First-principles data

According to PBEsol, Be2Zn3S4Se in I-4m2 has an elastic stiffness constant C13 of 64.16 GPa, an elastic stiffness constant C33 of 123.1 GPa, an elastic stiffness constant C44 of 55.51 GPa, an isotropic Poisson ratio (VRH) of 0.280, a polycrystalline longitudinal sound velocity of 5.923 km s⁻¹ and a speed of sound (shear waves, polycrystal) of 3.273 km s⁻¹.
At the PBEsol level, MnZnSn2O6 in R3 shows an elastic stiffness constant C13 of 99.98 GPa, an elastic stiffness constant C33 of 196.3 GPa, an elastic stiffness constant C44 of 26.23 GPa, a highest spin moment of any atom of 4.180 μ_B, an isotropic Poisson ratio (VRH) of 0.378 and a polycrystalline longitudinal sound velocity of 5.743 km s⁻¹.
At the SOGGA level, tetragonal Cu2 Ga1 Mg1 in P4/mmm shows an elastic stiffness constant C13 of 94.38 GPa, an elastic stiffness constant C33 of 111.5 GPa, an elastic stiffness constant C44 of 68.46 GPa, an isotropic Poisson ratio (VRH) of 0.327, a polycrystalline longitudinal sound velocity of 4.824 km s⁻¹ and a speed of sound (shear waves, polycrystal) of 2.448 km s⁻¹.
At the PBEsol level, rhombohedral Al1 Ga2 N5 Y2 in R-3m shows an elastic stiffness constant C13 of 97.08 GPa, an elastic stiffness constant C33 of 403.4 GPa, an elastic stiffness constant C44 of 92.40 GPa, an isotropic Poisson ratio (VRH) of 0.298, a polycrystalline longitudinal sound velocity of 7.175 km s⁻¹ and a speed of sound (shear waves, polycrystal) of 3.850 km s⁻¹.
At the HSE06 level, tetragonal Cu1 Mg1 Sc2 in P4/mmm shows an elastic stiffness constant C13 of 42.03 GPa, an elastic stiffness constant C33 of 93.42 GPa, an elastic stiffness constant C44 of 60.23 GPa, an isotropic Poisson ratio (VRH) of 0.234, a polycrystalline longitudinal sound velocity of 5.734 km s⁻¹ and a speed of sound (shear waves, polycrystal) of 3.377 km s⁻¹.
At the PBEsol level, rhombohedral As1 Cu1 Ge1 Te1 in R3m shows an elastic stiffness constant C13 of 44.07 GPa, an elastic stiffness constant C33 of 108.2 GPa, an elastic stiffness constant C44 of 25.13 GPa, an isotropic Poisson ratio (VRH) of 0.366, a polycrystalline longitudinal sound velocity of 3.925 km s⁻¹ and a speed of sound (shear waves, polycrystal) of 1.804 km s⁻¹.
According to PBEsol, rhombohedral Mg1 O6 P3 Rb1 in R3 has an elastic stiffness constant C13 of 21.33 GPa, an elastic stiffness constant C33 of 112.0 GPa, an elastic stiffness constant C44 of 25.29 GPa, an isotropic Poisson ratio (VRH) of 0.220, a polycrystalline longitudinal sound velocity of 4.678 km s⁻¹ and a speed of sound (shear waves, polycrystal) of 2.802 km s⁻¹.
According to PBEsol, rhombohedral Ag2 Ba1 Sn1 in R-3m has an elastic stiffness constant C13 of 21.02 GPa, an elastic stiffness constant C33 of 54.46 GPa, an elastic stiffness constant C44 of 14.73 GPa, a ħω_p (directional average) of 4.167 eV, a Drude ħω_p (ab-plane component) of 4.798 eV and an ωp ∥ c of 2.457 eV.
According to PBEsol, tetragonal O1 Se4 Zn5 in I-4m2 has an elastic stiffness constant C13 of 61.09 GPa, an elastic stiffness constant C33 of 90.05 GPa, an elastic stiffness constant C44 of 36.57 GPa, an isotropic Poisson ratio (VRH) of 0.328, a polycrystalline longitudinal sound velocity of 4.521 km s⁻¹ and a speed of sound (shear waves, polycrystal) of 2.285 km s⁻¹.
According to PBEsol, trigonal Mg2 Se5 Te1 Zn4 in P3m1 has an elastic stiffness constant C13 of 34.80 GPa, an elastic stiffness constant C33 of 99.93 GPa, an elastic stiffness constant C44 of 15.55 GPa, an isotropic Poisson ratio (VRH) of 0.335, a polycrystalline longitudinal sound velocity of 4.181 km s⁻¹ and a speed of sound (shear waves, polycrystal) of 2.083 km s⁻¹.
According to PBEsol, CsKZn2P2 in P-3m1 has an elastic stiffness constant C13 of 10.73 GPa, an elastic stiffness constant C33 of 58.07 GPa, an elastic stiffness constant C44 of 17.59 GPa, an isotropic Poisson ratio (VRH) of 0.219, a polycrystalline longitudinal sound velocity of 4.417 km s⁻¹ and a speed of sound (shear waves, polycrystal) of 2.650 km s⁻¹.
According to PBEsol, CsNa4CuO2Se in P4/mmm has an elastic stiffness constant C13 of 12.86 GPa, an elastic stiffness constant C33 of 88.97 GPa, an elastic stiffness constant C44 of 5.42 GPa and an isotropic Poisson ratio (VRH) of 0.323.